Calculated properties

F-transfer step from adsorbed SiHF₃ to the Ir(100) surface, SiHF₃* → SiHF₂* + F* by harmonic transition-state theory on RPBE//rev-vdW-DF2 (remark: the path may rise further; it probably has a faster way to split; only an estimate, as no saddle converged; a reactant or product has no intact minimum; further bonds break past the saddle) => log10 of the reverse rate constant in s⁻¹ at 300 °C, per site at unit coverages 12.8
reaction SiH₂Cl₂* → SiHCl₂* + H* on Ni-terminated δ-Ni₂Si(100) (axes b < a < c) precovered with 2.9 PF₃ per nm², supercell area of 1.05 nm² by harmonic transition-state theory on rev-vdW-DF2 (remark: this method missed its lab check on clean surfaces' barriers; the layer rearranges into a higher form than its reference, and a lower one may exist) => log10 of the reverse rate constant in s⁻¹ at 300 °C, per site at unit coverages 9.3, common logarithm of the reaction probability per surface collision from the gas phase at 300 °C, layer blocking not included 0.0
the reaction SiH2I2* → SiH2I* + I* on Si-terminated ZrSi2(021) (axes c < a < b) by harmonic transition-state theory on rev-vdW-DF2 (remark: this method missed its lab check on barriers; a pose with a barely broken bond is lower) => log10 of the reverse rate constant in s⁻¹ at 300 °C, per site at unit coverages -3.1
formation of Al(CH₃)₂* and CH₃* from Al(CH₃)₃* on the Al/Ir-terminated (110) facet of IrAl already carrying 15.6 Ir adatoms per nm², supercell area of 1.02 nm² by harmonic transition-state theory on optB88-vdW//rev-vdW-DF2 (remark: the same calculation in rev-vdW-DF2 missed its lab check on clean surfaces' barriers; an adsorbed state may be short-lived; no saddle, as the path falls straight to the products; may be too fast, as any rise to the separated fragments isn't counted; a reactant or product has no intact minimum) => log10 of the reverse rate constant in s⁻¹ at 300 °C, per site at unit coverages 8.8